First-principles data

Calculations on SnCu2Ca2 in Cmmm with PET-OMat-S (machine-learned potential) (remark: doubtful: it relaxed to a cell whose proportions differ from the given one's by over 8%) yield a lowest zone-centre optic mode frequency (negative when imaginary) of 84.66 cm-1.
Calculations on Al3B2P3As2 in R3m (+1.5% isotropic strain within the (0001) plane) with HSEsol yield a cell volume per atom of 18 Å^3/atom.